First-principles data

Crystal & Space group & System & Functional & Remark & Calculated maximum gap around the Fermi energy [eV] & Calculated electronic gap between occupied and empty levels [eV] & measured \\
\hline
HgRbCsTe & #216 & substitutional Se impurity at the Te site, substituted fraction x = 1/8 & DFT-HSE06 & - & 2.393 & 2.393 & - \\
ReCs$_{2}$FBr$_{5}$ & #107 & - & DFT-r2SCAN & not the ground state & 1.614 & 1.614 & - \\
TaBi$_{2}$NaO$_{6}$ & #146 & neutral vacancy on the O sublattice (2-fold site), calculated in a cell of 40 atoms & DFT-r2SCAN & - & 1.577 & 1.577 & - \\
Na$_{2}$H$_{4}$NiSe$_{2}$O$_{10}$ & #2 & - & TM & - & 2.303 & 2.303 & - \\
IrCdRbCl$_{6}$ & #149 & neutral F interstitial defect, calculated in a cell of 27 atoms & DFT-PBEsol & - & 2.045 & 0.000 & - \\
SnHf$_{2}$S$_{5}$Se & - & neutral Se antisite on the S site (site 2 of 5) in a sheet, calculated in a cell of 27 atoms & DFT-PBEsol & - & 0.743 & 0.743 & - \\
GeS$_{2}$ & #122 & substitutional Au impurity at the Ge site, substituted fraction x = 1/10 & optB86b-vdW & - & 1.020 & 0.000 & undoped GeS2 (amorphous): optical gap = 3.07 eV \\
ordered In$_{0.5}$Ga$_{0.5}$P$_{0.75}$As$_{0.25}$ & #1 & neutral Ga antisite on the In site (site 1 of 4), calculated in a cell of 32 atoms & GW (G0W0 from r2SCAN) & - & 1.290 & 1.290 & - \\